Simulation summary

monoclinic Bi1 Br2 Cd1 Cl4 Rb1 (space group C2); HSE06; mixing energy relative to RbCdBiBr6 and RbCdBiCl6 in the P312 structure: 0.055 meV per atom